DFT results

At the DFT (PBEsol) level, orthorhombic Mg5Ag3 (Cmmm) shows an E_f of -0.18 eV/atom.

According to hybrid DFT (HSE06), orthorhombic CsRbLi2Cd2Te4 (C222) has an E_f of -1.02 eV/atom.

At the WC level, orthorhombic Mg3As2O8 (Cmce) (remark: doubtful: it includes the strain energy of another functional's geometry) shows an E_f of -1.95 eV/atom. As measured, Mg3As2O8 (phase not stated) has a formation enthalpy of -3059.8 kJ/mol (single crystal, 298.15 K).

At the DFT (r2SCAN) level, GeP2 (Pa-3) shows an E_f of 0.07 eV/atom.